Computed values

LAK with a full core hole on r2SCAN geometries predicts that an O atom (neighbours Ga at 1.85 Å (which has 4 O), Zn at 1.94 Å (4 O), Ga at 1.95 Å (5 O)) in amorphous-phase InGaZnO4 (pristine, quenched model 8, 1 eV broadening, energies calibrated against the measured ZnO peak) (remark: not checked against measurements; a learned potential made the glass) has an O K-edge peak absorption cross section (single peak) of 1.14 Mb.